We ran r²SCAN+rVV10 on C₈H₁₀ (space group No. 14) and found that its 11 component of the elastic stiffness tensor in Voigt notation is 16.9 GPa, its 12 component of the elastic stiffness tensor in Voigt notation is 6.6 GPa, its 13 component of the elastic stiffness tensor in Voigt notation is 5.1 GPa, its 22 component of the elastic stiffness tensor in Voigt notation is 15.0 GPa, its 23 component of the elastic stiffness tensor in Voigt notation is 4.9 GPa and its 33 component of the elastic stiffness tensor in Voigt notation is 26.4 GPa.

We ran r²SCAN+rVV10 on PtAsSe₄ (space group No. 12) and found that its 11 component of the elastic stiffness tensor in Voigt notation is 41.3 GPa, its 12 component of the elastic stiffness tensor in Voigt notation is 23.4 GPa, its 13 component of the elastic stiffness tensor in Voigt notation is 31.3 GPa, its 22 component of the elastic stiffness tensor in Voigt notation is 129 GPa, its 23 component of the elastic stiffness tensor in Voigt notation is 42.6 GPa and its 33 component of the elastic stiffness tensor in Voigt notation is 79.9 GPa.

When AlGaAg₂ (space group No. 25) is calculated with r²SCAN, the 44 component of the elastic stiffness tensor in Voigt notation is 42.9 GPa, the 55 component of the elastic stiffness tensor in Voigt notation is 33.3 GPa and the 66 component of the elastic stiffness tensor in Voigt notation is 27.9 GPa.

We ran r²SCAN on La3Ni4P4O2 (space group I4/mmm) and found that its 11 component of the elastic stiffness tensor in Voigt notation is 223 GPa, its 12 component of the elastic stiffness tensor in Voigt notation is 52.6 GPa, its 13 component of the elastic stiffness tensor in Voigt notation is 81.5 GPa, its 33 component of the elastic stiffness tensor in Voigt notation is 109 GPa, its 44 component of the elastic stiffness tensor in Voigt notation is 55.6 GPa and its 66 component of the elastic stiffness tensor in Voigt notation is 53.5 GPa.

When InPd₆Hf (space group No. 123) is calculated with r²SCAN, the 11 component of the elastic stiffness tensor in Voigt notation is 242 GPa, the 12 component of the elastic stiffness tensor in Voigt notation is 144 GPa, the 13 component of the elastic stiffness tensor in Voigt notation is 139 GPa, the 33 component of the elastic stiffness tensor in Voigt notation is 237 GPa, the 44 component of the elastic stiffness tensor in Voigt notation is 90.5 GPa and the 66 component of the elastic stiffness tensor in Voigt notation is 92.7 GPa.

We ran r²SCAN on TiBe (space group Pm-3m) and found that its 11 component of the elastic stiffness tensor in Voigt notation is 192 GPa, its 12 component of the elastic stiffness tensor in Voigt notation is 99.6 GPa and its 44 component of the elastic stiffness tensor in Voigt notation is 123 GPa.

We ran r²SCAN on Fe₃ZrB₂ (space group No. 191) and found that its 11 component of the elastic stiffness tensor in Voigt notation is 328 GPa, its 12 component of the elastic stiffness tensor in Voigt notation is 76.4 GPa, its 13 component of the elastic stiffness tensor in Voigt notation is 149 GPa, its 33 component of the elastic stiffness tensor in Voigt notation is 287 GPa and its 44 component of the elastic stiffness tensor in Voigt notation is 114 GPa.

When C10H18MgN12O6 (space group P-1) is calculated with r²SCAN+rVV10, the 45 component of the elastic stiffness tensor in Voigt notation is 6.6 GPa, the 46 component of the elastic stiffness tensor in Voigt notation is 1.4 GPa and the 56 component of the elastic stiffness tensor in Voigt notation is 2.7 GPa.